First-principles data

Compound  System  Method  Average carbon–ruthenium distance for the bonds that attach the adsorbate to the surface [Å]  Average Bader partial charge of the largest surface-bound fragment of a molecule [e]  Dipole moment change per cell with respect to the uninhibited surface (positive end outward = positive) [e Å]
bare Ru(0001)  full inhibitor layer of 1,3-dimethylimidazol-2-ylidene (bound by IMe → C5H7N2* + ½ H2), 1.57 nm² cell, 3.8 molecules per nm²  r²SCAN+rVV10  2.13  -0.36  2.73